First-principles data

DFT (PBEsol) gives MoSb2 [Pnnm, orthorhombic] (-1.6% biaxial strain in the (001) plane) a density of electronic states g(E) within roughly 0.2 eV on either side of the Fermi level of 0.729 states/eV per atom, a strain energy Es of 9.102 meV atom⁻¹ and a ⟨σ∥⟩ (tension positive) of -4.059 GPa.

DFT (PBE) predicts that InPSr [P-6m2, hexagonal] has a density of electronic states g(E) within roughly 0.2 eV on either side of the Fermi level of 0.414 states/eV per atom and a ⟨vF⟩ of 5.385 10⁵ m/s.

PBE+SOC predicts that Cu3Se2 [P-421m, tetragonal] has a density of electronic states g(E) within roughly 0.2 eV on either side of the Fermi level of 0.838 states/eV per atom.

r2SCAN meta-GGA gives ordered Rb0.5Li0.5Au [P4/mmm, tetragonal] (at 4 GPa) a density of electronic states g(E) within roughly 0.2 eV on either side of the Fermi level of 0.192 states/eV per atom.